Calculated properties

HfPt3Si4 (Pm, monoclinic) by r2SCAN → mean Hf-site bond distance (CN = 10) 2.774 angstrom